First-principles data

Formula; Case; Method; Remark; Result
Ga3TeSeS; two-dimensional structure, +3% biaxial strain in its plane; PBE0@PBE; -; ionization energy 6.35 eV
Mo2SeS3; two-dimensional structure; GGA-PBEsol; doubtful; electron affinity 3.84 eV